crystal, space group, method, remark, formation enthalpy [eV per atom], observed
Zr2TiC3, P-3m1, r2SCAN meta-GGA, -, -1.0, -
YScN₂, P4̄m2, PET-OMat-S+D3(BJ) (machine-learned potential), -, -1.7, -
fergusonite LaNbO4, C2/c, DFT (PBE), doubtful: it includes the strain energy of another functional's geometry, -3.1, -
zinc germanium nitride, R3m, DFT (PBEsol), -, -0.1, -
chalcopyrite AGSe, -, DFT (PBEsol), -, -0.4, "formation enthalpy = -239.4 kJ/mol, or -0.6203 eV/atom (298 K, EMF)"
TaRhW₂, P4/mmm, PET-OMat-S (machine-learned potential), -, 0.0, -
Zn4SeS3, P-43m, DFT (PBE), -, -0.8, -
MgHgS₂, P4̄m2, DFT (PBE), -, -0.8, -